DFT results

Calculations on an O atom (bonded to O, and to Ga of the surface) of intact adsorbed O3 on amorphous InGaZnO4 with 6.9 OH groups/nm² (coverage 0.86 × 10¹⁴ cm⁻²) with PBEsol ΔSCF on r²SCAN+rVV10 geometries (remark: not checked against measurements; one small patch, and a learned potential made the glass; the surface is metastable, as it has a lower form; a bond of the surface opens) yield a core-level O 1s binding-energy shift (relative to O bonded to O in gaseous O3) of -5.21 eV.